First-principles data

| formula | space group | case | theory | remark | result |
|---|---|---|---|---|---|
| monoclinic La5O12Sn2 | C2/m | neutral vacancy on the Sn sublattice (V_{Sn}), 38-atom cell | hybrid DFT (HSE06) | - | DOS within ~0.4 eV of EF 0.633 states/eV per atom |
| rhombohedral AsBi2Se | R-3m | neutral vacancy on the Bi sublattice (V_{Bi}), 28-atom cell | hybrid DFT (HSE06) | - | DOS within ~0.4 eV of EF 0.382 states/eV per atom |
| tetragonal Ge2NiPd2V | P-4m2 | neutral Pd-on-vanadium antisite (Pd_{V}), 24-atom cell | hybrid DFT (HSE06) | - | DOS within ~0.4 eV of EF 0.280 states/eV per atom; spin polarization P close to the Fermi level -28.37 %; total spin moment ms of the cell 10.67 Bohr magnetons; largest atomic spin magnetic moment 2.334 Bohr magnetons |
| tetragonal B2Hf2Mn | P4/mbm | - | DFT (r2SCAN) | - | DOS within ~0.4 eV of EF 0.374 states/eV per atom |
| Ge2Si5C | Cm | - | BEEF-vdW | - | DOS within ~0.4 eV of EF 0.067 states/eV per atom |
| monoclinic Al2Ti5Zn | C2/m | - | DFT (r2SCAN) | - | DOS within ~0.4 eV of EF 0.928 states/eV per atom |
| Ca2LaYGa4Si2Ge2 | C2/m | - | r2SCAN+SOC | - | DOS within ~0.4 eV of EF 0.336 states/eV per atom |
| tetragonal CaCuO2 | P4/mmm | - | DFT (LDA) | - | DOS within ~0.4 eV of EF 0.192 states/eV per atom |
| D03 Fe3Ga | Fm-3m | Hg incorporated on the Ga sublattice (Hg_{Ga}), 1 in 8 | DFT (PBEsol) | - | DOS within ~0.4 eV of EF 0.992 states/eV per atom; spin polarization P close to the Fermi level -29.05 %; total spin moment ms of the cell 48.24 Bohr magnetons; largest atomic spin magnetic moment 2.455 Bohr magnetons |
| RhPtGe2 | Pmn21 | - | DFT (LDA) | - | DOS within ~0.4 eV of EF 0.254 states/eV per atom |
| tetragonal AlB2Mg2Rh5 | P4/mbm | Ni incorporated on the Rh sublattice (Ni_{Rh}) (4-fold site), 10% Ni | hybrid DFT (HSE06) | - | DOS within ~0.4 eV of EF 0.201 states/eV per atom |
| monoclinic InSnTi | P21/m | - | AM05 | - | DOS within ~0.4 eV of EF 0.611 states/eV per atom |
| trigonal In3Pt2 | P-3m1 | - | HSE12 | - | DOS within ~0.4 eV of EF 0.195 states/eV per atom |
| MoIr2Co | Cmcm | neutral Co-on-Ir antisite, 32-atom cell | DFT (r2SCAN) | - | DOS within ~0.4 eV of EF 0.589 states/eV per atom; spin polarization P close to the Fermi level 15.61 %; total spin moment ms of the cell 12.19 Bohr magnetons; largest atomic spin magnetic moment 1.540 Bohr magnetons |
| cubic Cu4PtTa | F-43m | - | SOGGA | - | DOS within ~0.4 eV of EF 0.436 states/eV per atom |
| orthorhombic Al4Au3Ca2Mg | C222 | - | DFT (PBEsol) | doubtful: it relaxed to a cell whose proportions differ from the given one's by over 8% | DOS within ~0.4 eV of EF 0.500 states/eV per atom |
| ZrTa2Nb3 | P4/mmm | neutral N interstitial, 24-atom cell | optB88-vdW | - | DOS within ~0.4 eV of EF 1.286 states/eV per atom |
| orthorhombic uranium borocarbide (UBC) | Cmcm | neutral B interstitial (B_{i}), 24-atom cell | BEEF-vdW | - | DOS within ~0.4 eV of EF 1.243 states/eV per atom |
| In2Ga2N3As | P3m1 | - | optPBE-vdW | - | DOS within ~0.4 eV of EF 0.081 states/eV per atom |
| tetragonal As4Ca2Cu3Mg | P-4m2 | Au incorporated on the Cu sublattice (Au_{Cu}) (4-fold site), 1 in 12 | M06-SX | - | DOS within ~0.4 eV of EF 0.074 states/eV per atom |
| trigonal C6Nb5Si2Ta3 | P3m1 | W incorporated on the Ta sublattice (W_{Ta}) (site 3 of 3), 11.1% W | DFT (r2SCAN) | doubtful | DOS within ~0.4 eV of EF 0.383 states/eV per atom |
| orthorhombic NbSbZr | Pnma | - | r2SCAN+SOC | - | DOS within ~0.4 eV of EF 0.454 states/eV per atom |
| D022 vanadium trialuminide | - | Cr incorporated on the vanadium sublattice (Cr_{V}), 1 in 9 | DFT (r2SCAN) | - | DOS within ~0.4 eV of EF 0.272 states/eV per atom; spin polarization P close to the Fermi level 6.67 %; total spin moment ms of the cell 1.205 Bohr magnetons; largest atomic spin magnetic moment 2.014 Bohr magnetons |
| tetragonal HfMnPd6 | P4/mmm | neutral Pd-on-Mn antisite (Pd_{Mn}), 32-atom cell | DFT (r2SCAN) | - | DOS within ~0.4 eV of EF 0.727 states/eV per atom; spin polarization P close to the Fermi level -2.48 %; total spin moment ms of the cell 13.62 Bohr magnetons; largest atomic spin magnetic moment 4.354 Bohr magnetons |
| monoclinic C2TaZr2 | C2/c | neutral Zr interstitial (Zr_{i}), 30-atom cell | r2SCAN-L | - | DOS within ~0.4 eV of EF 0.375 states/eV per atom |
| CrPd2Au | P4/mmm | - | DFT (PBEsol) | - | DOS within ~0.4 eV of EF 0.909 states/eV per atom; spin polarization P close to the Fermi level 74.60 %; largest atomic spin magnetic moment 3.163 Bohr magnetons |
| triclinic Au5In6Sb4 | P1 | neutral vacancy on the Au sublattice (V_{Au}) (site 5 of 5), 30-atom cell | HSE12s | - | DOS within ~0.4 eV of EF 0.346 states/eV per atom |
| Sc3SnO | Pm-3m | neutral O vacancy, 35-atom cell | DFT (LDA) | - | DOS within ~0.4 eV of EF 0.929 states/eV per atom |
| hexagonal Hf6RhSn2 | P-62m | neutral Hf-on-Sn antisite (Hf_{Sn}), 27-atom cell | DFT (PBEsol) | - | DOS within ~0.4 eV of EF 0.842 states/eV per atom |
| monoclinic Ge6NiY2 | Pm | Zr incorporated on the Y sublattice (Zr_{Y}) (10-fold site), 1 in 8 | r2SCAN+SOC | - | DOS within ~0.4 eV of EF 0.243 states/eV per atom |
| B2 AlPd | Pm-3m | Mo incorporated on the Pd sublattice (Mo_{Pd}), 1 in 16 | AM05 | - | DOS within ~0.4 eV of EF 0.365 states/eV per atom |
| tetragonal Ca2Ga4InPt3 | P-4m2 | neutral Pt-on-Ga antisite (Pt_{Ga}) (site 1 of 3), 30-atom cell | DFT (r2SCAN) | - | DOS within ~0.4 eV of EF 0.421 states/eV per atom |